r2SCAN on r2SCAN+rVV10 geometries run on a-Y2O3, reaction Y-O + HBr → Y-Br + H-O of one molecule with one Y-O bond, average of 3 typical bonds (remark: the same calculation in r2SCAN+rVV10 missed its lab check on reaction energies; a learned potential made the glass; the search is unsure in glasses with a metal; at some sites the attacked bond doesn't fully break) finished: ΔEr with respect to the isolated gas molecule and the empty glass host (exothermic if < 0) = 0.08 eV
r2SCAN with semicore states run on amorphous In-Ga oxide (In:Ga = 1:2), Ga atom (bonded to 4 O at 1.83 to 1.87 Å) (the higher in coupling of 2 such), defect-free, quenched sample 7 (remark: such values missed their lab check; a learned potential made the glass) finished: C_Q (e²qQ/h) of ⁷¹Ga = 13.0 MHz
rev-vdW-DF2 run on adsorbate-free NiAl(110), ordered monolayer of the thiol C11H24OS (R-SH → RS* + ½ H2, R = 11-hydroxyundecyl), grafting density 3.46 molecules/nm², 2 per simulation cell finished: number of gauche defects in the chains = 0 per cell, average number of bonds anchoring the adsorbate to the surface = 3 per molecule, average S(molecule)–Ni(surface) bond distance = 2.38 Å, average S(molecule)–Al(surface) bond distance = 2.50 Å
DFT-r2SCAN run on a-InGaO (In:Ga = 3:1), In atom (neighbours O at 2.19, 2.21, 2.21, 2.22 and 2.23 Å; H at 1.78 Å; nearest metal In at 3.11 Å; 1.78 Å from the defect) at an O vacancy with one H 3.6 Å away (charge -1; as H on metal; the missing O was bonded to 3 In and 1 Ga; the metals nearest to the vacant site are Ga at 1.3 Å, In at 1.7 Å, In at 2.6 Å, In at 2.6 Å and In at 3.7 Å) (remark: such values missed their lab check, which had only other elements; a learned potential made the glass; metals trap two of the electrons, and in HSE06 such forms are almost never as stable as charge +1) finished: ¹¹⁵In C_Q = -266 MHz, quadrupole asymmetry parameter η = 0.34